Computed values

wurtzite GaN with Zn on 12.5% of the cation sites and Hf on 12.5% of the cation sites, stress-free, one quasi-random Ga36Zn6Hf6N48 cell / r2SCAN+rVV10 (remark: not checked against measurements) / piezoelectrically stiffened longitudinal sound velocity along the c axis: 6.77 km s⁻¹
adsorbed rhodium cluster of 2 atoms on clean GaAs(110), putative ground state, reactive adsorption included / r2SCAN+rVV10 (remark: an atom lies within the surface; it reacts with the surface, and a lower structure may well be missing) / shortest intracluster Rh–Rh distance: 2.75 Å / d_min to surface As: 2.36 Å / qB(cluster): -0.71 e / cluster net spin magnetic moment from Hirshfeld analysis: 0.0 μ_B / E_adh (vs. isolated cluster at its as-adsorbed geometry, positive if bound): 7.59 eV
amorphous Ga-Zn oxide (Ga:Zn = 1:2), O atom (bonded to 1 Ga and 2 Zn; 2.93 Å from the defect) at an O vacancy holding one H (charge -1; as H on metal; the missing O was bonded to 4 Zn; nearest metals Zn at 1.6 Å, Zn at 1.8 Å, Zn at 1.9 Å, Zn at 2.1 Å and Zn at 2.9 Å) / HSE06 on r2SCAN geometries (remark: such values missed their lab check; a learned potential made the glass; it may ionize in a larger cell; metals trap two of the electrons, and in HSE06 such forms are almost never as stable as charge +1) / oxygen-17 quadrupolar coupling C_Q: 5.57 MHz
amorphous In-Ga-Zn oxide (In:Ga:Zn = 5:1:6), O atom (bonded to 3 In and 1 Zn; 3.49 Å from the defect) at an O vacancy holding two H (charge 0; as two H on metals; the missing O was bonded to 1 In, 1 Ga and 1 Zn; nearest metals Zn at 1.9 Å, Ga at 1.9 Å, In at 2.3 Å, Zn at 3.4 Å and Zn at 3.5 Å) / HSE06 on r2SCAN geometries (remark: such values missed their lab check; a learned potential made the glass) / oxygen-17 quadrupolar coupling C_Q: -3.35 MHz